[GGA-PBEsol] ordered BaS₀.₂₅Se₀.₇₅ (112̄0) surface (R3̄m), film thickness 9.2 Å: surface energy = 0.6 J/m²
[r²SCAN] Sr₂NiCuSb₂ (P6̄m2), Ni-site Fe, substituted fraction x = 1/4 (remark: doubtful): substitution energy = 0.8 eV
[EV93] Pt₃Ni (110) surface (Pmmm), film thickness 4.4 Å: E_vac − EF = 4.8 eV
[GGA-PBEsol] Ca₂Au₂Cu (100) surface (Immm), film thickness 8.4 Å: E_vac − EF = 3.3 eV
[Hartree-Fock] ordered Mg₀.₅Cd₀.₅S₀.₅Te₀.₅ (P3m1), Te-site Se (site 1 of 3), substituted fraction x = 1/12: calculated widest DOS gap near the Fermi level EF = 7.055 eV, calculated energy gap between occupied and unoccupied states = 7.055 eV
[r²SCAN+D3(BJ)] C54 titanium disilicide (110) surface (Fddd), film thickness 6.2 Å: surface energy = 2.5 J/m²
[sX-LDA] Be₃SeS₂ (C2/m) (remark: doubtful: it includes the strain energy of another functional's geometry): formation energy referenced to the P3̄m1 phases of BeSe and BeS = 2.788 meV per atom
[HSE] AgAuSn (F4̄3m): density of states within about 0.4 eV of the Fermi energy = 0.336 states/eV per atom
[GGA-PBEsol] Pt₄Au, film, in (101) orientation,, roughly 10 Å in thickness, corresponding to a {531} face of the cubic parent: unit-cell parameter a = 4.844 Å, b-axis lattice constant = 4.844 Å, average nearest-neighbor distance = 2.661 Å, thickness between the outermost atoms = 8.816 Å
[r²SCAN] Sc₄InGeC₂ (P6̄m2): density of states within about 0.2 eV of the Fermi energy = 0.314 states/eV per atom
[GGA-PBEsol] ZrPd₅As (P4/mmm), Zr-site Ta, substituted fraction x = 1/4: substitution energy = 1.7 eV
[r²SCAN] TiNbGe (P4/nmm), Ti-site Mn, substituted fraction x = 1/8: unit-cell parameter a = 3.641 Å, cell length c = 7.282 Å, mean dopant–neighbour distance over the 8 closest atoms = 2.556 Å, per-atom volume change ΔV/V0 = -1.533 %
[PET-OMat-S (machine-learned potential)] CuAl2Se4 (P-42m), neutral Al vacancy, 28-atom cell, from the pure elements: E_form = 3.0 eV
[optB88-vdW] ZrAuAl₂, film, in (001) orientation,, ≈13-Å-thick layer with the outermost Al substituted by Sn, indices in the ordered crystal's lattice basis: density of states within about 0.2 eV of the Fermi energy = 0.568 states/eV per atom
[r²SCAN] Mo2PtC (P-3m1), (10-10) surface, 7.5 Å film: calculated bandgap = 0.0 eV
[HSE] Sn₄Ge₄AsO₁₅ (Imm2): maximum spin magnetic moment on a single atom = 0.469 μ_B
[vdW-DF3-opt1] BaBePH (112̄0) surface (P3m1), film thickness 6.0 Å: E_vac − E_VBM = 3.8 eV
[r²SCAN] TaNi₂Al, film, in (110) orientation,, thickness: approx. 13 Å: density of states within about 0.2 eV of the Fermi energy = 0.603 states/eV per atom
[GGA-PBEsol] PdPtSn (P2₁/m): calculated bandgap = 0.0 eV
[HSE12s] RhPtPd₄, film, in (001) orientation,, ≈13-Å-thick layer with the outermost Pd substituted by Ag, indices in the ordered crystal's lattice basis (remark: doubtful): E_vac − EF = 4.4 eV
[r²SCAN+SOC] MgAu₂Sn (Fm3̄m) (remark: doubtful: it includes the strain energy of another functional's geometry): heat of formation = -0.3 eV per atom
[GGA-PBEsol] CuAl2-type iron distannide, Sn-site Rh, substituted fraction x = 1/16 (remark: not the ground state): density of states within about 0.4 eV of the Fermi energy = 0.707 states/eV per atom, spin polarization near the Fermi level = -33.03 %, net magnetic moment of the simulation cell (spin only) = 11.59 μ_B, maximum spin magnetic moment on a single atom = 1.603 μ_B
[optB86b-vdW] InAu₂SbBi₂, film, in (112̄0) orientation,, slab thickness of about 9 Å, surface indexed in the ordered cell: E_vac − EF = 4.4 eV
[vdW-DF-C09] BaMgGe (P213): harmonic mean of the directional hole effective masses = 0.495 mₑ